Calculated properties

formula, space group, method, theoretical KS band gap (ZrBeSi prototype structure) [eV]
ZrNH, Pnma, the relaxation of a second structure type (r2SCAN), 1.51